Calculated properties

Compound & Symmetry & System & Method & Remark & Result \\
\hline
MnFeB3 & Cmcm & - & r²SCAN & - & √⟨u_a²⟩ of Mn at 298 K 0.060 Å; u_rms(Mn) along b at 298 K 0.059 Å; Mn c-axis RMS displacement at 298 K 0.057 Å; √⟨u_a²⟩ of Fe at 298 K 0.058 Å; u_rms(Fe) along b at 298 K 0.051 Å; Fe c-axis RMS displacement at 298 K 0.062 Å \\
Sr2Bi2Se5 & P-3m1 & - & r²SCAN and r²SCAN+rVV10 & - & highest infrared-active longitudinal optical mode frequency 212 1/cm \\
YbZn2Sb2 & P-3m1 & conduction-band electrons & r²SCAN + spin-orbit coupling & The undoped crystal's own electrons and holes change the coefficient by 10 μV/K or more up to 10²⁰ per cm³ at 300 K, up to 10²¹ at 600 K and up to 10²¹ at 900 K, and the second set's often at heavier doping and lower temperature too. Those values hang on the overlap, and on giving electrons and holes the same relaxation time. r2SCAN can close a real gap & thermoelectric power at 900 K and a carrier density of 1e+18 cm⁻³ -70 μV/K; thermoelectric power at 900 K and a carrier density of 1e+19 cm⁻³ -70 μV/K; thermoelectric power at 900 K and a carrier density of 1e+20 cm⁻³ -70 μV/K; thermoelectric power at 900 K and a carrier density of 1e+21 cm⁻³ -62 μV/K \\
Zr4GaC2 & Cmcm & - & r²SCAN & - & atomic volume 16.5 Å³ per atom \\
LuYO3 & C2 & - & r²SCAN & signs depend on the cell's orientation & r32 (electronic contribution) -0.03 pm/V; r22 (electronic contribution) -0.03 pm/V; r43 (electronic contribution) -0.03 pm/V; r61 (electronic contribution) 0.06 pm/V; r12 (electronic contribution) 0.06 pm/V; r52 (electronic contribution) 0.00 pm/V \\
BaSr2Ge3O9 & P-1 & T/K = 600 & r²SCAN & - & third-order anharmonic force in classically sampled thermal configurations as a percent of the harmonic force 23; 100 × τ_4ph⁻¹/τ_total⁻¹ for heat-carrying modes 18; percentage contribution of tunneling to thermal conductivity 45 \\
YInSe3 & P3m1 & - & r²SCAN+rVV10 & without LO-TO splitting & ω_max(Γ) 249 1/cm \\
Li2CaHfF8 & I-4 & - & r²SCAN & - & largest electro-optic tensor element rij 0.82 pm/V; largest product of the cubed refractive index and the Pockels coefficient 2.77 pm/V; maximum n³r/ε with ε along the applied field 0.37 pm/V \\
CaSnWO6 & P-31c & T/K = 300 & r²SCAN & - & frequency at 50% cumulative lattice thermal conductivity for 100 nm grains 67 1/cm; frequency at 90% cumulative lattice thermal conductivity for 100 nm grains 212 1/cm \\
B1 rubidium chloride & - & conduction-band electrons & r²SCAN + spin-orbit coupling & - & thermoelectric power at 900 K and a carrier density of 1e+18 cm⁻³ -529 μV/K; thermoelectric power at 900 K and a carrier density of 1e+19 cm⁻³ -332 μV/K; thermoelectric power at 900 K and a carrier density of 1e+20 cm⁻³ -152 μV/K \\
BaSi2P2 & P42mc & free holes & r²SCAN + spin-orbit coupling & The undoped crystal's own electrons and holes change the coefficient by 10 μV/K or more up to 10¹⁸ per cm³ at 900 K, and the second set's often at heavier doping and lower temperature too. Those values hang on the gap, and on giving electrons and holes the same relaxation time. r2SCAN usually makes a gap too narrow. HSE06 gives these bands a gap of 1.33 eV & thermoelectric power at 900 K and a carrier density of 1e+18 cm⁻³ 470 μV/K; thermoelectric power at 900 K and a carrier density of 1e+19 cm⁻³ 315 μV/K; thermoelectric power at 900 K and a carrier density of 1e+20 cm⁻³ 148 μV/K; thermoelectric power at 900 K and a carrier density of 1e+21 cm⁻³ 77 μV/K \\
Ga5P3Te2S & Pmm2 & - & r²SCAN & without LO-TO splitting & ω_max(Γ) 383 1/cm \\
Y3TaO7 & C2221 & T/K = 300 & r²SCAN & - & third-order anharmonic force in classically sampled thermal configurations as a percent of the harmonic force 14; 100 × τ_4ph⁻¹/τ_total⁻¹ for heat-carrying modes 18; percentage contribution of tunneling to thermal conductivity 26 \\
cesium silicofluoride & Fm-3m & - & r²SCAN & - & vibrational free energy at 50 K 54 meV atom⁻¹; vibrational free energy at 100 K 50 meV atom⁻¹; vibrational free energy at 200 K 32 meV atom⁻¹; vibrational free energy at 298 K 6 meV atom⁻¹; vibrational free energy at 600 K -112 meV atom⁻¹; vibrational free energy at 1000 K -324 meV atom⁻¹ \\
Bi2Se2S & R-3m & - & r²SCAN+rVV10 & - & vibrational free energy at 50 K 20 meV atom⁻¹; vibrational free energy at 100 K 13 meV atom⁻¹; vibrational free energy at 200 K -15 meV atom⁻¹; vibrational free energy at 298 K -55 meV atom⁻¹; vibrational free energy at 600 K -221 meV atom⁻¹; vibrational free energy at 1000 K -501 meV atom⁻¹ \\
ZnInGaS4 & I-4 & - & r²SCAN & - & heat capacity per unit mass at constant volume and 298 K 0.415 J/g·K \\